Simulation summary

Within DFT-PBE, iron palladium (FePd) in P$\bar{6}$m2 is found to have a lattice constant a of 2.725 Å, a lattice constant c of 4.336 Å, a density of 9.661 g/cm³ and a mean distance to the nearest neighbour of 2.679 Å.